compound; symmetry; functional; remark; E_mix (ref. Ag₂MgGeS₄ and Ag₂MgGeTe₄, both Ama2) [meV atom⁻¹]
Ag₄Mg₂Ge₂Te₅S₃; P1, no. 1; DFT-LDA; doubtful: it includes the strain energy of another functional's geometry; 27.61